crystal	space group	functional	mean electron mass [electron masses]
Al$_2$CTe	R3m, no. 160	r2SCAN+D3(BJ)	0.31
HfGeO$_4$	P2/c, no. 13	PW91	0.53